formula  space group  system  theory  remark  hole mass (harmonic mean over directions) [m_e]
rhombohedral PbCdS2  R-3m, No. 166  -  PBE  -  0.512
rhombohedral CsNaF2  R-3m, No. 166  -  revPBE  doubtful  2.463
orthorhombic BaSrHfTiO6  Pmmm, No. 47  uniaxial strain ε = +1.5% along [001]  PBE  doubtful  1.297
tetragonal Ba2SrTi3O9  P4/mmm, No. 123  uniaxial strain ε = -3% along [100]  r2SCAN  doubtful  1.215